First-principles data

We ran HSE06 on WMo$_2$STe$_3$Se$_2$ (Cm) (remark: doubtful: it includes the strain energy of another functional's geometry) and found that its mixing energy relative to WMo$_2$SSe$_5$ and WMo$_2$STe$_5$ in the Cm structure is 3.709 meV per atom.